DFT results

| Formula | Space group | Case | Functional | Remark | Result |
|---|---|---|---|---|---|
| CuAsTeO6 | P-31c | - | r2SCAN | - | vibrational free energy (50 K) 69 meV/atom; vibrational free energy (100 K) 67 meV/atom; vibrational free energy (200 K) 57 meV/atom; vibrational free energy (298 K) 40 meV/atom; vibrational free energy (600 K) -47 meV/atom; vibrational free energy (1000 K) -216 meV/atom |
| Rb3Sn2S2O8Cl3 | C2/m | - | r2SCAN | - | rms displacement at 298 K (S, a) 0.139 Å; rms displacement at 298 K (S, b) 0.114 Å; rms displacement at 298 K (S, c) 0.126 Å; rms displacement at 298 K (Cl, a) 0.231 Å; rms displacement at 298 K (Cl, b) 0.177 Å; rms displacement at 298 K (Cl, c) 0.168 Å |
| ZrHfSr2O6 | Fm-3m | valence-band holes | HSE06+SOC | - | Seebeck coefficient at 900 K (doping 1e+18 per cm³) 845 μV/K; Seebeck coefficient at 900 K (doping 1e+19 per cm³) 647 μV/K; Seebeck coefficient at 900 K (doping 1e+20 per cm³) 448 μV/K; Seebeck coefficient at 900 K (doping 1e+21 per cm³) 252 μV/K |
| Ni5Mg3O8 | R-3m | - | r²SCAN+U and HSE06 | - | static permittivity 10.8 |
| HgZn3Se4 | Pmn21 | electrons | HSE06+SOC | - | Seebeck coefficient at 900 K (doping 1e+18 per cm³) -369 μV/K; Seebeck coefficient at 900 K (doping 1e+19 per cm³) -184 μV/K; Seebeck coefficient at 900 K (doping 1e+20 per cm³) -62 μV/K |
| BeZnTe2 | Pmn2_1 | at 600 K | r²SCAN+rVV10 | - | frequency below which heat is carried (50%) 40 cm-1; frequency below which heat is carried (90%) 101 cm-1 |
| Sn2OF2 | C2/m | - | r²SCAN+rVV10 | - | vibrational free energy (50 K) 39 meV/atom; vibrational free energy (100 K) 34 meV/atom; vibrational free energy (200 K) 15 meV/atom; vibrational free energy (298 K) -14 meV/atom; vibrational free energy (600 K) -144 meV/atom; vibrational free energy (1000 K) -375 meV/atom |
| Cu4Zr3Ge2 | P-62m | - | r2SCAN | - | resistivity rise at 300 K 0.36 % per K; resistivity at 77 K 12 μΩ cm; resistivity of 8nm wire along best of three axes at 300 K 100 μΩ cm; current weighted mean free path at 300 K 5.3 nm; Drude lifetime at 300 K 14 fs; electronic thermal conductivity by Wiedemann Franz at 300 K 9.5 W/(m K) |
| Sn2SeS3 | Cm | at 300 K | r²SCAN+rVV10 | - | median speed (heat carriers along the best direction) 2.5 km/s; median lifetime (heat carriers along the best direction) 18 ps |
| TiNiSb | F-43m | - | r2SCAN | - | vibrational free energy (50 K) 31 meV/atom; vibrational free energy (100 K) 28 meV/atom; vibrational free energy (200 K) 10 meV/atom; vibrational free energy (298 K) -19 meV/atom; vibrational free energy (600 K) -150 meV/atom; vibrational free energy (1000 K) -383 meV/atom |
| BaP2 | P2_1/c | valence-band holes | r²SCAN+SOC | The undoped crystal's own electrons and holes change the coefficient by 10 μV/K or more up to 10¹⁸ per cm³ at 600 K and up to 10¹⁹ at 900 K, and the second set's often at heavier doping and lower temperature too. Those values hang on the gap, and on giving electrons and holes the same relaxation time. r2SCAN usually makes a gap too narrow. HSE06 gives these bands a gap of 1.12 eV | highest power factor over relaxation time (with a coefficient of at least 100 microvolt per K, 300 K) 13 ×10¹⁰ W/(m K² s) |
| BeZnGe2N4 | I-4 | at 300 K | r2SCAN | - | median free path (heat carriers) 200 nm; median speed (heat carriers) 4.2 km/s; median lifetime (heat carriers) 42 ps |
| VTaO5 | P2_1/c | - | r2SCAN | - | highest polar longitudinal frequency 1070 cm-1 |
| o-MgB12C2 | - | - | r2SCAN | - | strongest Raman line 1024 cm-1; strongest Raman line percent of area 38; strongest Raman line efficiency 1000 ×10⁻⁹ per cm per sr; total Raman efficiency 2600 ×10⁻⁹ per cm per sr; mean electronic permittivity 7.39 |
| Cu2MgGeTe4 | I-42m | holes | r²SCAN+SOC | The undoped crystal's own electrons and holes change the coefficient by 10 μV/K or more up to 10¹⁸ per cm³ at 300 K, up to 10¹⁹ at 600 K and up to 10²⁰ at 900 K, and the second set's often at heavier doping and lower temperature too. Those values hang on the gap, and on giving electrons and holes the same relaxation time. r2SCAN usually makes a gap too narrow. HSE06 gives these bands a gap of 0.71 eV | Seebeck coefficient at 900 K (doping 1e+18 per cm³) 14 μV/K; Seebeck coefficient at 900 K (doping 1e+19 per cm³) 75 μV/K; Seebeck coefficient at 900 K (doping 1e+20 per cm³) 205 μV/K; Seebeck coefficient at 900 K (doping 1e+21 per cm³) 101 μV/K |
| AuSb2O6 | P42/mnm | - | r2SCAN | has imaginary modes; without LO-TO splitting | top optical phonon 759 cm⁻¹ |